| crystal | symmetry | method | absorption edge at α = 10 μm⁻¹ [eV] | reflectivity R(λ = 589 nm) [%] | 589 nm refractive index | extinction coefficient at 589 nm | 193 nm refractive index | extinction coefficient at 193 nm |
|---|---|---|---|---|---|---|---|---|
| cubic K2OsZnC6N6 | Fm-3m, no. 225 | r2SCAN meta-GGA | 4.786 | 8.976 | 1.855 | 0.000 | 1.125 | 0.610 |
| cubic Rb2LiIrO6 | Fm-3m, no. 225 | HSE06 hybrid DFT | 2.072 | 38.13 | 4.135 | 0.604 | 1.719 | 0.001 |